Cu3NbS2Se2 (Cmm2), Tb replacing Cu, Wyckoff 4c, x = 0.25, y = 0.25, z = 0.48 by HSE06 (remark: further charges may be stable; 4f levels left out) → trap level Et − Ev (2+/+) 0.81 eV, trap depth Ec − Et (2+/+) 1.51 eV, trap level Et − Ev (+/0) 1.68 eV, trap depth Ec − Et (+/0) 0.64 eV